## IrSi (iridium silicide) [Pnma], silicon vacancy
PBEsol results
remark: the same calculation in r2SCAN missed its lab check on diffusion in compounds; the perfect crystal would probably distort at 0 K; a lower path may exist; the crystal distorts easily, so it may depend on the cell; may not be converged with the cell's size
Qa (E_f + Em), stoichiometric crystal at 300 °C: 3.65 eV
Ea of diffusion along [001], formation energy included, stoichiometric material at 300 °C: 3.65 eV

## Si adatom on Ni/Si-terminated fluorite NiSi2(331), ideal cut, lowest-energy termination
PBEsol results
remark: the same calculation in r2SCAN missed its lab check on pure metals' adatoms; which defect holds an off-stoichiometry is unsure; this ideal face wouldn't be stable in equilibrium
activation energy Q for [-110] diffusion, formation plus migration, at exact stoichiometry and 300 °C: 0.89 eV
activation energy for diffusion perpendicular to [-110] (formation + migration), stoichiometric crystal at 300 °C: 0.95 eV